Q: What does PBEsol+DMFT give for Ti$_{2}$Co$_{3}$Ni$_{2}$Al$_{3}$ (P4mm, no. 99)?
A: The largest long-lived d-shell local moment in the paramagnetic state is 0.315 μB, the largest instantaneous d-shell moment m$_{inst}$ is 1.629 μB and the effective mass enhancement is 1.375.

Task: estimate the MACE-MPA-0+D3(BJ) (machine-learned potential) result for K$_{4}$SnPb$_{3}$Br$_{12}$ (I4/m, no. 87).
Answer: cell volume per atom 37.5 Å^3/atom

Q: What does DFT-PBEsol give for Ba$_{3}$Ga$_{2}$O$_{6}$ (I4/mmm, no. 139) (at 5 gigapascals)?
A: The electron effective mass m* is 0.37 m0.

Task: estimate the hybrid DFT (HSE06) result for Ti2Rh (I4/mmm) (at 2.5 GPa).
Answer: calculated band gap 0.00 eV
In the lab, Ti2Rh (phase not stated) at ambient pressure shows a band gap of 0 eV (a metal, no gap).